Calculated properties

MACE-MPA-0 (machine-learned potential) run on SiSe (silicon monoselenide) (F-43m) (remark: doubtful: it includes the strain energy of another functional's geometry) finished: ΔE relative to Cmc21 = 647.8 meV per atom